Computed values

r²SCAN+rVV10 gives ReCs₂I₂Br₄ (No. 139) an average QTAIM atomic volume of Cs of 37.4 Å3, an average QTAIM atomic volume of Re of 15.7 Å3, an average QTAIM atomic volume of I of 44.6 Å3 and an average QTAIM atomic volume of Br of 36.3 Å3.
DFT-r2SCAN gives MgGaSn4 (P21/c) an average QTAIM atomic volume of Mg of 8.0 Å3, an average QTAIM atomic volume of Ga of 22.8 Å3 and an average QTAIM atomic volume of Sn of 30.2 Å3.
DFT-r2SCAN gives ThRaN₂ (No. 194) an average QTAIM atomic volume of Ra of 27.8 Å3, an average QTAIM atomic volume of Th of 19.7 Å3 and an average QTAIM atomic volume of N of 17.2 Å3.
DFT-r2SCAN gives RuMnYSi₂ (No. 119) an average QTAIM atomic volume of Y of 14.8 Å3, an average QTAIM atomic volume of Mn of 12.5 Å3, an average QTAIM atomic volume of Ru of 19.9 Å3 and an average QTAIM atomic volume of Si of 17.1 Å3.